Computed values

Q: What does r²SCAN give for the C_O–Ge_Al pair in α-aluminium oxide (R-3c) (charge -1, atom: C with 1 Ge at 1.78 Å and 3 Al at 1.86 to 1.93 Å, part of the defect)?
A: The QTAIM atomic charge of C in the ground state is -2.31 e.

Task: estimate the r2SCAN on r2SCAN+rVV10 geometries result for a C atom (bonded to 2 H and 2 C) of intact adsorbed (2,4-dimethylpentadienyl)(ethylcyclopentadienyl)ruthenium on uncovered (0001) face of ruthenium (coverage = 0.99/nm2) (remark: partly dissociated, with a bond stretched by over 18%).
Answer: atoms-in-molecules (AIM) charge on C in the ground state 0.06 e

Q: What does r2SCAN on r2SCAN+rVV10 geometries give for a C atom (in C9H17HfN2O3; bonded to 3 H and N; one of 4 alike) of the adsorbed product of the step O-Hf(C5H5)(NMe2)2* + O3 → O-Hf(NMe2)2(C5H5O3)* (earlier: HfCp(NMe2)3 binds at O-H and loses NMe2 as HNMe2) on α-cristobalite SiO2(101) surface with 4.9 single silanol groups per nm² (coverage = 0.61/nm2) (remark: the product may have lower forms)?
A: The atoms-in-molecules (AIM) charge on C in the ground state is 0.44 e, the Bader charge on core-ionised C, counting the hole's positive charge is -0.75 e, the adsorbate's uptake of Bader electrons in response to core ionisation (overstates the charge transfer) is 0.08 and the difference between the highest and lowest initial-state C 1s shifts of like atoms is 0.34 eV.

Task: estimate the r2SCAN on r2SCAN+rVV10 geometries result for a C atom (bonded to 2 H and 2 C; one of 2 alike) of intact adsorbed butanal on 0.5 ML O(3-fold hollow)/Mo(110)-(2×1) (coverage = 0.89/nm2).
Answer: atoms-in-molecules (AIM) charge on C in the ground state 0.06 e, Bader charge on core-ionised C, counting the hole's positive charge -1.09 e, adsorbate's uptake of Bader electrons in response to core ionisation (overstates the charge transfer) 0.37 and difference between the highest and lowest initial-state C 1s shifts of like atoms 0.08 eV

Task: estimate the r²SCAN result for the Mg_Si–H_i pair in 4H-silicon carbide (P6_3mc) (4H structure, charge state -1, at the silicon site coordinated by 4 carbon atoms at 1.88 to 1.89 Å).
Answer: C Bader charge (one atom, 1.8 Å from the defect center) -2.04 e, C Bader charge (one atom, 2.0 Å from the defect center) -2.74 e, average net Bader charge of 2 carbon atoms at a distance of 2.4 Å from the defect centre -2.77 e, average net Bader charge of 2 silicon atoms at a distance of 2.8 Å from the defect centre 2.74 e, Si Bader charge (one atom, 2.9 Å from the defect center) 2.75 e and Si Bader charge (one atom, 3.0 Å from the defect center) 2.73 e

Task: estimate the r2SCAN on r2SCAN+rVV10 geometries result for a C atom (bonded to 3 H and C; one of 2 alike) of intact adsorbed acetylacetone (enol) on clean TiN(100) surface (coverage = 0.86/nm2) (remark: the hole is probably overscreened in this small cell).
Answer: Bader charge on core-ionised C, counting the hole's positive charge -1.09 e and adsorbate's uptake of Bader electrons in response to core ionisation (overstates the charge transfer) 0.49

Task: estimate the r2SCAN on r2SCAN+rVV10 geometries result for a C atom (bonded to 4 F) of intact adsorbed CF4 on hydroxylated monoclinic HfO2(-111) surface (2.3 terminal OH/nm², 2.3 bridging OH/nm²) (coverage = 0.76/nm2).
Answer: atoms-in-molecules (AIM) charge on C in the ground state 2.62 e

Q: What does r2SCAN on r2SCAN+rVV10 geometries give for a C atom (bonded to 2 O and C) of intact adsorbed acetic acid on bare Co(0001) (coverage 1.19 per nm²)?
A: The atoms-in-molecules (AIM) charge on C in the ground state is 1.54 e, the Bader charge on core-ionised C, counting the hole's positive charge is 0.32 e, the C local magnetic moment (spin part, ground state) is -0.02 Bohr magnetons, the local spin moment of C in the presence of the core hole is 0.32 Bohr magnetons and the adsorbate's uptake of Bader electrons in response to core ionisation (overstates the charge transfer) is 1.05.

Q: What does r2SCAN on r2SCAN+rVV10 geometries give for a C atom (in C10H9Ru; bonded to H, 2 C and Ru; one of 9 alike) of the adsorbed product of the step RuCp2 → C10H9Ru* + H* (RuCp2 dissociates at a C-H bond of a ring) on p(2×2)-O/Ir(111) (0.25 ML, fcc hollow) (coverage = 0.98/nm2) (remark: the product may have lower forms)?
A: The atoms-in-molecules (AIM) charge on C in the ground state is -0.15 e, the Bader charge on core-ionised C, counting the hole's positive charge is -1.22 e, the adsorbate's uptake of Bader electrons in response to core ionisation (overstates the charge transfer) is 0.60 and the difference between the highest and lowest initial-state C 1s shifts of like atoms is 0.56 eV.

Q: What does r2SCAN on r2SCAN+rVV10 geometries give for a C atom (in C4H10AlO; bonded to H, O and 2 C) of reacted AlMe2(OiPr) (split into C4H10AlO (on Si) and CH3 (on Si)) on bare Si(100), with buckled dimers (p(2×2)) (coverage 0.85 per nm²) (remark: other products may be lower)?
A: The atoms-in-molecules (AIM) charge on C in the ground state is 0.38 e.